Calculated properties

crystal; symmetry; system; method; substitution energy E_sub [eV]
ordered Sn0.5Ge6.5C; Cm, No. 8; Al on the Ge site (site 1 of 13), 1 of 39 replaced; DFT (PBEsol); 0.2